Simulation summary

1. reaction HfCp2(NH)Cl* → HfCp2NCl* + H* on Hf/N-terminated HfN(100): harmonic transition-state theory on rev-vdW-DF2 (remark: this method missed its lab check on barriers; the barrier may be too low, as DFT didn't follow the whole path; the barrier may be far too high, as the path may not begin at the reactant's lowest pose) log10 of the forward rate constant in s⁻¹ at 200 °C -3.1, log10 of the forward rate constant in s⁻¹ at 300 °C -0.2, log10 of the forward rate constant in s⁻¹ at 400 °C 1.7, log10 k_b (s⁻¹ per site, unit coverages) at 300 °C 0.6
2. reaction AlH3(N(CH3)3)* → AlH2(N(CH3)3)* + H* on Al-terminated Al3Ta(110) precovered with 7.2 Cl per nm², supercell area of 1.4 nm²: harmonic transition-state theory on optB88-vdW//rev-vdW-DF2 (remark: the same calculation in rev-vdW-DF2 missed its lab check on clean surfaces' barriers; the surface itself rearranges; an adsorbed state may be short-lived; the layer has a lower arrangement that the search missed; may include a further rebuilding of the surface; may be too fast, as any rise to the separated fragments isn't counted) log10 of the forward rate constant in s⁻¹ at 200 °C 12.0, log10 of the forward rate constant in s⁻¹ at 300 °C 12.1, log10 of the forward rate constant in s⁻¹ at 400 °C 12.2
3. alpha-Al2O3 (R-3c), Ca on Al's site next to F on O's site, charge +2, spin 1, about C1 symmetry, nucleus: Ca with 1 F at 2.10 Å and 5 O at 2.14 to 2.28 Å, part of the defect, 4.06 Å from the atom with the most spin: PBEsol on HSE06 geometries N↑ − N↓ in the atom's Voronoi cell 0.027 electrons
4. unmodified iridium (111), ordered monolayer of the amine C18H39N (R-NH2 → RNH2*, R = octadecyl), 1-molecule cell, 3.93 molecules/nm²: rev-vdW-DF2 number of gauche defects in the tails 0 per cell, ⟨N_bonds⟩ (molecule–surface) 1 per molecule, distance from the adsorbed molecule's N to the surface Ir it is bonded to 2.18 angstrom
5. transition state of the gas-phase ligand exchange Ti(CH3CH(CH3)O)4 + SiH2Cl2 → Ti(CH3CH(CH3)O)3Cl + SiH2ClOCH(CH3)2, on the singlet potential energy surface: ωB97X-D3(BJ) breaking Ti–O bond length 2.02 angstrom, MBO of the breaking Ti–O bond 0.38, breaking Si–Cl bond length 2.25 angstrom, MBO of the breaking Si–Cl bond 0.73, length of the developing titanium–chlorine bond 2.60 angstrom, MBO of the forming Ti–Cl bond 0.39
6. hexagonal lanthanum oxide (P-3m1, #164), Ni dopant on a La site (Ni_La), charge +1, spin 2, about Cs symmetry, nucleus: O with 1 Ni at 1.93 Å and 3 La at 2.35 Å, 1.93 Å from the atom with the most spin: PBEsol on HSE06 geometries (remark: a lower, rearranged state exists) ¹⁷O isotropic hyperfine coupling constant -10.8 MHz, anisotropic ¹⁷O hyperfine coupling constant b (A∥ = a + 2b) -6.89 MHz, ¹⁷O quadrupole coupling constant -4.66 MHz, N↑ − N↓ in the atom's Voronoi cell 0.241 electrons
7. association complex formed by YCl3 and SiH2I2 in the gas phase before they exchange ligands to yield YCl2I and SiH2ClI, 2S+1 = 1: ωB97X-D3(BJ) r_Si–Cl (bond formed during the reaction) 3.73 angstrom, Mayer bond order of the new Si–Cl bond made by the reaction 0.02
8. amorphous indium gallium zinc oxide with an atomic ratio of In:Ga:Zn = 1:3:6, Ga atom (neighbours O at 1.80, 1.81, 1.85 and 1.86 Å; nearest metal Zn at 2.97 Å; 2.17 Å from the defect) at interstitial H (charge +1; as a hydroxyl; nearest metals Ga at 2.2 Å, Zn at 2.3 Å, Zn at 2.3 Å, Zn at 2.7 Å and Zn at 2.8 Å): LAK ΔSCF on r2SCAN geometries (remark: not checked against measurements; a learned potential made the glass; includes a lasting rearrangement of the glass; without the cell's charged background, about 0.2 eV higher per unit of positive charge) Ga 2p binding energy relative to the average for gallium in the defect-free film 0.04 eV
9. anatase TiO2 (I41/amd), Mn on Ti's site, charge +1, spin 2, about Cs symmetry, nucleus: O with 1 Mn at 1.90 Å and 2 Ti at 1.94 to 1.99 Å, 1.9 Å from the atom with the most spin: PBEsol on HSE06 geometries (remark: a lower, rearranged state exists; a state with opposed spins is lower; the ground state is unsure; not a gapped ground state in this method) ¹⁷O isotropic hyperfine coupling constant 0.19 MHz, anisotropic ¹⁷O hyperfine coupling constant b (A∥ = a + 2b) -2.69 MHz, ¹⁷O quadrupole coupling constant 2.15 MHz, N↑ − N↓ in the atom's Voronoi cell 0.044 electrons
10. Sc at the Mo(110)/TiN(001) coincidence interface, substituting on the most open Mo site, one solute atom per 0.84 nm², matched at 12:10 surface cells, rotated by 26.2°, TiN strained by -1.9% and -4.1%: r2SCAN meta-GGA (remark: not checked against measurements; an idealized interface, with no sites tried inside the TiN) E_seg relative to a substitutional site in bulk Mo (negative if bound) -0.69 eV
11. alpha-gallium nitride, Cd–Ga defect pair (Cd_Ga–Ga_i), charge +1, spin 1/2, about Cs symmetry, nucleus: N with 4 Ga at 1.94 to 1.97 Å, 2.79 Å from the atom with the most spin: r2SCAN on HSE06 geometries (remark: this charge is never the stable one) ¹⁴N quadrupole coupling constant e²qQ/h 0.63 MHz, N↑ − N↓ in the atom's Voronoi cell 0.065 electrons
12. titanium nitride (Fm-3m, #225), Ir solute, Δμ_i ≤ 0 and vacancy E_f ≥ 0 as the only bounds on the rich limits, no limits from other compounds: PBEsol on r2SCAN geometries (remark: the same calculation in r2SCAN missed its lab check) equilibrium activation energy for diffusion by the Ti vacancy mechanism, relative to its most stable site (Ti-rich limit) 6.36 eV, Q (V_N mechanism, equilibrium, Ti-rich, from the most stable site) 3.07 eV, Q (V_Ti mechanism, equilibrium, N-rich, from the most stable site) 3.46 eV, equilibrium activation energy for diffusion by the N vacancy mechanism, relative to its most stable site (N-rich limit) 10.33 eV
13. YAG (YAG) (Ia-3d, #230), Fe dopant on an Y site (Fe_Y): r2SCAN with HSE06 band edges (remark: less sure for a partly filled d or f shell; a charge may not be stable; the carriers may be the host's own; the host's gap may be too narrow; this method missed its lab check) E(−1/−2) - E_VBM 5.96 eV, E_CBM - E(−1/−2) 0.29 eV
14. beta-Ga2O3 (C2/m), Li on Ga's site next to Si on Ga's site, charge 0, at a 4-fold site of Ga, C1 symmetry, atom: the defect's Si, with 4 O as neighbours: r2SCAN meta-GGA single-atom spring constant k_max along the stiffest direction with all other atoms clamped 50.1 eV/Å², on-site IFC (intermediate axis, other atoms fixed) 38.8 eV/Å², lowest eigenvalue of the single-atom Hessian (all other atoms frozen) 35.8 eV/Å²
15. gas-phase reaction SiHFI2 + HF → SiF2I2 + H2: ωB97X-D3(BJ) length of the new silicon–fluorine bond in the first reaction product 1.58 angstrom, Si-F Mayer BO (bond formed, product 1) 1.19, Hirshfeld charge q(Si) in the first product 0.39 e, second-product H–H separation for the newly formed bond 0.76 angstrom, Mayer bond order between the two newly bonded H atoms of the second product 1.00
16. the aqueous cleavage of the Si-O bond of Si(OSiH3)3-OSiH3 (a cluster model of SiO2) by OH⁻ with N(CH3)4⁺, 3 further explicit waters, etchant at 1 mol/L, its parts already together, associative path: r2SCAN-D4/SMD//B3LYP-D4 (remark: this method missed its lab check; the change with temperature is unreliable) base-10 logarithm of the per-bond Eyring rate in s⁻¹ at 80 °C and a pre-associated etchant concentration of 1 mol L⁻¹ 3.3
17. ruthenium (P63/mmc, #194), Ni_Ru-O_i pair, 96 atoms in the defect-free supercell: PBEsol on rescaled r2SCAN geometries (remark: not checked against measurements) binding energy of the lowest-energy configuration found (positive = attractive) 0.731 eV
18. antipolar orthorhombic (Pbca) HfO2 with Cr on 12.5% of the cation sites and compensating vacancies on 3.12% of the O sites, stress-free, one quasi-random Hf28Cr4O62 cell: HSE06 on r2SCAN+rVV10 geometries (remark: not checked against measurements) highest occupied state relative to that of the ferroelectric Pca2_1 phase (anion alignment) -0.10 eV, conduction band minimum relative to that of the polar Pca21 phase (aligned at the anions) 0.20 eV
19. amorphous In-Zn oxide (In:Zn = 2:1), O atom (bonded to 2 In and 2 Zn; 3.50 Å from the defect) at interstitial H (charge -1; as H on metal; nearest metals Zn at 1.6 Å, Zn at 1.7 Å, In at 2.9 Å, In at 3.3 Å and Zn at 3.6 Å): r2SCAN meta-GGA (remark: not checked against measurements; a learned potential made the glass; usually not the lowest form at this charge; includes a lasting rearrangement of the glass; without the cell's charged background, about 0.2 eV higher per unit of positive charge; with the core hole its sign may differ) initial-state ΔBE(O 1s) vs. the O mean in the defect-free film 0.04 eV, initial-state O 1s core-level binding energy shift relative to the same atom in the defect-free structure -0.17 eV
20. gas-phase reaction WO(OH)F3 + H2O → WO(OH)2F2 + HF: transition-state theory with Eckart tunneling on PBE0-D3(BJ)//ωB97X-D3(BJ) (remark: the same calculation in ωB97M-V missed its lab check on rates) log10 k at 100 °C (high-pressure limit, k in cm³ molecule⁻¹ s⁻¹) -15.4, log10 k at 200 °C (high-pressure limit, k in cm³ molecule⁻¹ s⁻¹) -15.2, log10 k at 300 °C (high-pressure limit, k in cm³ molecule⁻¹ s⁻¹) -15.1, log10 k at 400 °C (high-pressure limit, k in cm³ molecule⁻¹ s⁻¹) -14.9
21. rhodium silicide (Pnma, #62), one S atom captured by the Rh monovacancy, sulfur with 4 Si and 1 Rh in its coordination shell: r2SCAN+rVV10 on rescaled r2SCAN geometries (remark: not checked against measurements) ZPE-uncorrected E_bind(S_i–vacancy) with attraction taken as positive 3.47 eV, zero-point-corrected vacancy binding energy E_bind of interstitial S (ZPE from r2SCAN, positive when binding is favorable) 3.50 eV
22. ScAl (Pm-3m, #221), Na diffusion via vacancies, substituting for Al, as a complex with a vacant Al site: RPBE on r2SCAN geometries (remark: not checked against measurements; the whole cell distorts, so it may depend on the cell's size; an upper bound; activation energies built on it missed their lab check) migration barrier in all three dimensions 2.54 eV, maximum saddle-point energy of the dopant-moving jumps, with the lowest dopant–vacancy pair as zero 1.14 eV
23. Rh atom inserted into amorphous Zr2Al2O7, net charge -1, Fermi energy at midgap, cell average over ground-state sites: r2SCAN+rVV10 on r2SCAN geometries (remark: not checked against measurements; a learned potential made the glass) formation energy in the Rh-rich limit (bulk Rh reference) 3.48 eV, solution energy relative to a free rhodium atom -2.30 eV
24. perovskite BiScO3, stress-free, space group R3c, pseudocubic axes a ≤ b ≤ c: DFT-LDA (remark: the same calculation in r2SCAN+rVV10 missed its lab check; the cell is polar, so this may be a frozen ferroelectric's response) soft-mode share of the b-axis lattice permittivity 0.25, soft-mode share of the c-axis lattice permittivity 0.25
25. bare RuAl(110) surface, surface Ru atom (bonded to H, 6 Al and 4 Ru, and to C and Ru of the adsorbate; 0.2 Å above the adsorbate-free surface's top heavy atom) beside intact adsorbed (2,4-dimethylpentadienyl)(ethylcyclopentadienyl)ruthenium, θ = 1.00 nm⁻²: r2SCAN+rVV10 (remark: partly dissociated, with a bond stretched by over 18%) Ru–Ru bond distance to the adsorbed species 2.75 angstrom
26. amorphous indium gallium zinc oxide with an atomic ratio of In:Ga:Zn = 5:1:3, O atom (bonded to 1 Ga and 3 Zn; 3.43 Å from the defect) at interstitial H (charge -1; as a hydroxyl; nearest metals Zn at 2.6 Å, In at 2.6 Å, Ga at 2.6 Å, Zn at 2.6 Å and Ga at 2.7 Å): HSE06 on r2SCAN geometries (remark: such values missed their lab check; a learned potential made the glass; it may ionize in a larger cell; metals trap two of the electrons, and in HSE06 such forms are almost never as stable as charge +1; includes a lasting rearrangement of the glass) ¹⁷O QCC (C_Q) 3.16 MHz
27. aqueous-phase Si–N bond breaking by H3PO4 in silicon nitride modeled by the Si(OH)3-NHSiH3 cluster, 4 extra explicit H2O, [etchant] = 1 M, associative pathway: ωB97M-V/SMD//B3LYP-D4 (remark: this method missed its lab check) G(reactant complex) − G(separated reactants) at 25 °C 26.7 kJ mol⁻¹, free energy of the Si–O bond-forming transition state TS1 relative to the isolated reactants at 25 °C 38.5 kJ mol⁻¹, Gibbs free energy of the intermediate (adduct) relative to the separated reactants at 25 °C 9.3 kJ mol⁻¹, Gibbs free energy of TS2 (Si–N bond cleavage) relative to the separated reactants at 25 °C 25.1 kJ mol⁻¹, Gibbs free energy of the product complex relative to the separated reactants at 25 °C -32.5 kJ mol⁻¹
28. atomic Si adsorbed on Rh(211) precovered with 3.7 Si per nm², 1.07 nm² cell: rev-vdW-DF2 q_ads (Bader) 0.61 e, adsorption-induced work function shift Δφ -0.01 eV, upper end of the adsorbate's harmonic vibrational spectrum 267 cm^-1
29. Ce-alloyed polar Pca2₁ HfO2 with Ce on 6.25% of cation sites, (001)-oriented film at +3% biaxial strain, single Hf30Ce2O64 special quasirandom structure: r2SCAN+rVV10 mean Ce bond length 2.287 angstrom
30. C (Fd-3m), Al on C's site next to interstitial H, net spin 0 μB at charge 0 and 1 μB at charge -1: HSE06 hybrid DFT (remark: the pair isn't bound at some charges; from an extrapolated curve; such values missed their lab check) reorganisation energy λ for q = -1, starting at the q = 0 equilibrium geometry 2.71 eV
31. monoclinic HfO2 (-111) surface after fluorination (18.3 × 10¹⁴ F atoms/cm²), O atom (bonded to C and Si; one of 2 alike) of intact adsorbed Si(OEt)4, θ = 0.76 nm⁻²: HSE06 ΔSCF on r2SCAN+rVV10 geometries (remark: not checked against measurements; the surface is metastable, as it has a lower form; a bond of the surface opens) O 1s CLS (ref. O bonded to C and Si in Si(OEt)4 gas) 1.67 eV
32. gas-phase formation of RuH(O)F3 and GeH3F from RuOF4 and GeH4 via ligand exchange: ωB97X-D3(BJ) r(Ru–F) of the reacting bond in the first reactant 1.83 angstrom, Mayer's bond order for the reacting ruthenium-fluorine bond in the first-listed reactant 0.83, Ru Hirshfeld charge (first reactant) 1.00 e, length of the reacting Ge–H bond in the second reactant 1.53 angstrom, Mayer's bond order for the reacting germanium-hydrogen bond in the second-listed reactant 0.96, Hirshfeld charge on Ge in the second reactant 0.24 e